Calculated properties

formula  system  theory  remark  result
the reaction Ru(C2H5)Cp(CO)2* → Ru(C2H5)Cp(CO)* + CO* on Ru(0001) precovered with 7.5 H per nm²  1.59 nm² cell  r2SCAN+rVV10//rev-vdW-DF2  the same calculation in rev-vdW-DF2 missed its lab check on clean surfaces' barriers  activation energy from the adsorbed reactant 0.10 eV; TS energy vs. gas-phase reactant -2.98 eV; ΔE_a,app (covered − clean), with gas-phase reference states 0.19 eV
the reaction acac* → CH3C(O)CHC(CH2)O* + H* on Ni/Si-terminated NiSi(111)  acac: acetylacetonate  optB88-vdW//rev-vdW-DF2  the same calculation in rev-vdW-DF2 missed its lab check  activation energy from the adsorbed reactant 0.78 eV
cleavage of fluorine from surface-bound SiFN(CH3)2, with SiN(CH3)2 and F both staying adsorbed, on C54-TiSi2(111) terminated by silicon  -  optB88-vdW//rev-vdW-DF2  the same calculation in rev-vdW-DF2 missed its lab check  activation energy from the adsorbed reactant 0.80 eV
the reaction BHBr* → BH* + Br* on Mo(321)  -  r2SCAN+rVV10//rev-vdW-DF2  the same calculation in rev-vdW-DF2 missed its lab check  activation energy from the adsorbed reactant 0.03 eV
the reaction WO2(C2H5)Cl* → WO2(C2H4)Cl* + H* on W(110)  -  rev-vdW-DF2  this method missed its lab check  activation energy from the adsorbed reactant 0.95 eV
the reaction CCH2CH2CCCHCHC* → CCH2CH2C* + CCHCHC* on Ir(111) precovered with 5.8 O per nm²  1.03 nm² cell  optB88-vdW//rev-vdW-DF2  the same calculation in rev-vdW-DF2 missed its lab check on clean surfaces' barriers; the layer rearranges into a higher form than its reference, and a lower one may exist; the barrier may be too high, as the path starts above the reactants' lowest state  activation energy from the adsorbed reactant 1.61 eV
reaction CpH* → (Cp)* + H* on Rh(111) precovered with 7.9 CO per nm²  periodic surface cell of 1.01 square nanometres  RPBE//rev-vdW-DF2  the reactant is unbound in this method, so this means little  activation energy from the adsorbed reactant 0.33 eV
dissociation of adsorbed SiCl2F2 into adsorbed SiCl2F and an adsorbed F atom on Si-terminated MnP-type RhSi(011) (axes b < a < c)  -  r2SCAN+rVV10//rev-vdW-DF2  the same calculation in rev-vdW-DF2 missed its lab check; further bonds break past the saddle  activation energy from the adsorbed reactant 0.85 eV; TS energy vs. gas-phase reactant 0.40 eV